First-principles data

Zr6PdN (space group P-1); r2SCAN; per-atom electron population of the occupied Zr(4d) states 2.9; barycentre of the filled part of the Zr 4d band referenced to the Fermi energy -1.71 eV; per-atom electron population of the occupied Pd(4d) states 9.2; barycentre of the filled part of the Pd 4d band referenced to the Fermi energy -3.81 eV; per-atom electron population of the occupied N(2p) states 4.1; barycentre of the filled part of the N 2p band referenced to the Fermi energy -5.03 eV
ZrTi2AuC (space group P4/mmm); r2SCAN; per-atom electron population of the occupied Zr(4d) states 3.1; barycentre of the filled part of the Zr 4d band referenced to the Fermi energy -2.63 eV; per-atom electron population of the occupied Ti(3d) states 2.8; barycentre of the filled part of the Ti 3d band referenced to the Fermi energy -2.02 eV; per-atom electron population of the occupied Au(5d) states 9.5; barycentre of the filled part of the Au 5d band referenced to the Fermi energy -4.96 eV